Computed values

crystal, system, theory, remark, result
Mn substituting for Al at the Σ3 (112)[1-10] symmetric tilt grain boundary in L12 Al3Sc, one solute atom per 1.64 nm², GGA-PBEsol, not checked against measurements; the cut leaves faces that lie above the crystal's plain ones, "effect of solute on work of separation, per solute atom, Rice-Wang (positive = cohesion-enhancing, negative = embrittling), ground-state solute site on either fracture surface -0.51 eV"
P substituting for Si at the coincidence interface of Si-terminated CoSi2(111) with Ti(0001), "one solute atom per 0.86 nm², matched at 7:12 surface cells, rotated by 10.9°, Ti strained by -2.2% and -2.2%", RPBE, "the same calculation in r2SCAN missed its lab check; an idealized interface, with no sites tried inside the Ti; the partner has distorted; the fracture surfaces are metastable; the interface was relaxed in a higher electronic state; the conductor would break within itself first", "change in Griffith work of interfacial separation per solute atom (Rice-Wang, negative if embrittling), solute on the CoSi2 fracture surface -0.22 eV"
Sn at the Cu(111)/Ru(0001) coincidence interface, "one solute atom per 0.72 nm², with Ru strained -2.7% and -2.7% to fit a 13:12 surface-cell match at 16.1° rotation", GGA-PBEsol, "the same calculation in r2SCAN missed its lab check; an idealized interface, with no sites tried inside the Ru; the conductor would break within itself first", "Rice-Wang change in cleavage work per impurity atom (negative when embrittling), impurity left on the Ru side of the cleaved interface -1.02 eV"
Cl substituting for Si at the (211) twin boundary in C11b MoSi2, one solute atom per 0.85 nm², RPBE, not checked against measurements, "effect of solute on work of separation, per solute atom, Rice-Wang (positive = cohesion-enhancing, negative = embrittling), ground-state solute site on either fracture surface -3.51 eV"
Ag-doped Σ11 (113)[1-10] symmetric tilt grain boundary in fcc Ir, area per solute atom of 0.86 nm², RPBE, only its sign in r2SCAN was checked against measurements, "change in Griffith work of interfacial separation per solute atom (Rice-Wang, negative if embrittling), solute kept at the site where cleavage finds it -1.38 eV"
B substituting for Si at the coincidence interface of C54 TiSi2(001) with Si-terminated 3C-SiC(111), "solute density one per 0.59 nm², 3:7 coincidence cell, 10.7° rotation, SiC strained by 1.6% and 1%, cell setting with a shortest and c longest", GGA-PBEsol, "the same calculation in r2SCAN missed its lab check; an idealized interface, with no sites tried inside the SiC", "change in Griffith work of interfacial separation per solute atom (Rice-Wang, negative if embrittling), solute on the TiSi2 fracture surface -0.78 eV"
P at the coincidence interface of Rh(111) with Ta-terminated WC-type TaN(0001), "one solute atom per 1.00 nm², matched at 16:13 surface cells, rotated by 13.9°, TaN strained by 1.5% and 1.5%", RPBE, "the same calculation in r2SCAN missed its lab check; an idealized interface, with no sites tried inside the TaN; the conductor would break within itself first", "Rice-Wang change in cleavage work per impurity atom (negative when embrittling), impurity left on the Rh side of the cleaved interface -1.12 eV"
interstitial H at the Σ3 (111)[1-10] symmetric tilt grain boundary in fluorite NiSi2, area per solute atom of 0.88 nm², r²SCAN, not checked against measurements, "effect of solute on work of separation, per solute atom, Rice-Wang (positive = cohesion-enhancing, negative = embrittling), ground-state solute site on either fracture surface -0.53 eV; change in work of separation per unit area (solute at its most stable site on either fracture surface) -0.10 J/m²; surface segregation energy from an interstitial site in bulk NiSi2, solute at its most stable site on either fracture surface (negative if bound) -2.12 eV"
S in place of Al at the Σ = 7 (321) symmetric tilt grain boundary (tilt axis [-111]) in CsCl-type NiAl, area per solute atom of 0.92 nm², RPBE, not checked against measurements, "effect of solute on work of separation, per solute atom, Rice-Wang (positive = cohesion-enhancing, negative = embrittling), ground-state solute site on either fracture surface -1.75 eV"
interstitial B at the coincidence interface of C54 TiSi2(001) with Ta-terminated WC-type TaN(0001), "solute density one per 1.38 nm², 7:19 coincidence cell, 4.2° rotation, TaN strained by -1.2% and -1.8%, cell setting with a shortest and c longest", r²SCAN, "this method missed its lab check; an idealized interface, with no sites tried inside the TaN; the host has moments that may be an artifact; the conductor would break within itself first", "change in Griffith work of interfacial separation per solute atom (Rice-Wang, negative if embrittling), solute on the TiSi2 fracture surface -0.10 eV; solute-induced change in the work of separation per unit area, with the solute left on the TiSi2 fracture surface -0.01 J/m²"
Cu impurity at the Σ7 (321)[-111] symmetric tilt grain boundary of face-centered cubic Al, area per solute atom of 1.19 nm², RPBE, only its sign in r2SCAN was checked against measurements, "effect of solute on work of separation, per solute atom, Rice-Wang (positive = cohesion-enhancing, negative = embrittling), ground-state solute site on either fracture surface 0.19 eV"
O solute at the Rh(111)∥BLG coincidence-lattice interface, "area per solute 0.81 nm², commensurate at 13:16 surface cells, twist angle of 13.9°, in-plane strains of -1.6% and -1.6% in the graphene", r2SCAN+rVV10, "the same calculation in r2SCAN missed its lab check; an idealized interface, with no sites tried inside the graphene; the host has moments that may be an artifact", "segregation-induced change in the ideal work of separation per solute atom left on the graphene side (Rice-Wang, negative = embrittling) 2.99 eV; change in the work of separation per area (solute on the graphene fracture surface) 0.59 J/m²"
Ta-doped Σ11 (113)[1-10] symmetric tilt grain boundary in fcc Cu, area per solute atom of 0.85 nm², GGA-PBEsol, only its sign in r2SCAN was checked against measurements, "effect of solute on work of separation, per solute atom, Rice-Wang (positive = cohesion-enhancing, negative = embrittling), ground-state solute site on either fracture surface 0.00 eV"
substitutional Cu on W sites at the (112)[1-10] symmetric tilt grain boundary of C11b-WSi2, area per solute atom of 0.82 nm², r²SCAN, not checked against measurements, "effect of solute on work of separation, per solute atom, Rice-Wang (positive = cohesion-enhancing, negative = embrittling), ground-state solute site on either fracture surface -2.09 eV; change in work of separation per unit area (solute at its most stable site on either fracture surface) -0.41 J/m²; segregation energy at the free surface for the solute in its preferred site on either fracture surface, zero at a substitutional site in bulk WSi2 (negative = segregates) -2.61 eV"
Cl substituting for Al at the coincidence interface of Al-terminated θ-CuAl2(001) with O-terminated α-quartz SiO2(0001), "1 solute per 1.08 nm², 3:5 surface unit cell match, twist angle 15°, SiO2 strain 3.5% and -0.4%", RPBE, "the same calculation in r2SCAN missed its lab check; an idealized interface, with no sites tried inside the SiO2; the partner has distorted; the fracture surfaces are metastable; the conductor would break within itself first; the bare oxygen-rich face may have a lower form", "change in Griffith work of interfacial separation per solute atom (Rice-Wang, negative if embrittling), solute on the CuAl2 fracture surface -0.53 eV"
interfacial Mn in the Ir(111)/Ti-TiN(111) coincidence interface (Ti-terminated TiN), "1 solute per 1.02 nm², 16:13 surface unit cell match, twist angle 13.9°, TiN strain 0.8% and 0.8%", GGA-PBEsol, "the same calculation in r2SCAN missed its lab check; an idealized interface, with no sites tried inside the TiN; the conductor would break within itself first", "change in Griffith work of interfacial separation per solute atom (Rice-Wang, negative if embrittling), solute on the TiN fracture surface 1.68 eV"
interstitial fluorine at the coincidence boundary between Al3Sc(111) and the Ta-terminated (0001) surface of WC-type TaN, "1 solute per 0.87 nm², 1:4 surface unit cell match, twist angle 0°, TaN strain -1.6% and -1.6%", RPBE, "the same calculation in r2SCAN missed its lab check; an idealized interface, with no sites tried inside the TaN; the conductor would break within itself first", "change in Griffith work of interfacial separation per solute atom (Rice-Wang, negative if embrittling), solute on the TaN fracture surface -2.55 eV"
Re segregated at the Σ5 (210)[001] symmetric tilt grain boundary in bcc Mo, area per solute atom of 0.89 nm², r²SCAN, only its sign was checked against measurements, "effect of solute on work of separation, per solute atom, Rice-Wang (positive = cohesion-enhancing, negative = embrittling), ground-state solute site on either fracture surface 0.19 eV; change in work of separation per unit area (solute at its most stable site on either fracture surface) 0.03 J/m²"
N solute at the Cu(111)∥BLG coincidence-lattice interface, "area per solute 0.66 nm², commensurate at 12:13 surface cells, twist angle of 16.1°, in-plane strains of -1.5% and -1.5% in the graphene", RPBE+D4, "the same calculation in r2SCAN missed its lab check; an idealized interface, with no sites tried inside the graphene", "Rice-Wang change in cleavage work per impurity atom (negative when embrittling), impurity left on the Cu side of the cleaved interface -0.22 eV"
interstitial N at the coincidence interface of Al-terminated θ-CuAl2(001) with TiN(001), "1 solute per 0.72 nm², 1:4 surface unit cell match, twist angle 0°, TiN strain 0.3% and 0.3%", RPBE, "the same calculation in r2SCAN missed its lab check; an idealized interface, with no sites tried inside the TiN", "change in Griffith work of interfacial separation per solute atom (Rice-Wang, negative if embrittling), solute on the CuAl2 fracture surface -0.18 eV"
"Ta at the [1-210](20-21) STGB in hcp Ru (tilt axis [1-210], boundary plane (20-21))", area per solute atom of 0.72 nm², GGA-PBEsol, only its sign in r2SCAN was checked against measurements, "effect of solute on work of separation, per solute atom, Rice-Wang (positive = cohesion-enhancing, negative = embrittling), ground-state solute site on either fracture surface 0.14 eV"
F segregated at the Σ9 (114)[1-10] symmetric tilt grain boundary in fcc Rh, area per solute atom of 1.23 nm², GGA-PBEsol, only its sign in r2SCAN was checked against measurements; the fracture surfaces are metastable, "change in Griffith work of interfacial separation per solute atom (Rice-Wang, negative if embrittling), solute kept at the site where cleavage finds it -3.13 eV"
S_Ru substitutional defect at the RuAl(110)/Ti(0001) coincidence-lattice interface, "one solute atom per 1.26 nm², with Ti strained -2.2% and -4.2% to fit a 10:18 surface-cell match at 5.3° rotation", GGA-PBEsol, "the same calculation in r2SCAN missed its lab check; an idealized interface, with no sites tried inside the Ti; the conductor would break within itself first", "Rice-Wang change in cleavage work per impurity atom (negative when embrittling), impurity left on the Ti side of the cleaved interface -3.05 eV"
Cl substituting for Si at the coincidence interface of B20 CoSi(001) with Ti(0001), "one solute atom per 1.15 nm², with Ti strained 3.4% and -0.5% to fit a 6:15 surface-cell match at 0° rotation", r²SCAN, "this method missed its lab check; an idealized interface, with no sites tried inside the Ti; the partner has distorted; a lower structure may exist; a lower, rearranged form isn't counted; the host has moments that may be an artifact; the interface was relaxed in a higher electronic state; the conductor would break within itself first", "change in Griffith work of interfacial separation per solute atom (Rice-Wang, negative if embrittling), solute on the CoSi fracture surface -1.37 eV; solute-induced change in the work of separation per unit area, with the solute left on the CoSi fracture surface -0.19 J/m²"